*CH3CH2CH2CH3 → *CH3CH2CH2CH2 + *H on the Al/Ni-terminated NiAl(110) facet by harmonic transition-state theory on RPBE//rev-vdW-DF2 => 300 °C reverse rate constant per site at unit coverages, log10(k/s⁻¹) 9.0, log10 of the probability of reaction per surface impingement from the gas at 300 °C -18.8